Task: estimate the MS0 result for ZrHfCrC (P$\bar{6}$m2) (lattice fixed to that of ZrWCrC).
Answer: magnetic moment 0.23 μB/atom

Task: estimate the AM05+U result for Cd$_{5}$BeS$_{3}$Te$_{3}$ (Cm).
Answer: hole mass (harmonic mean over directions) 0.260 m_e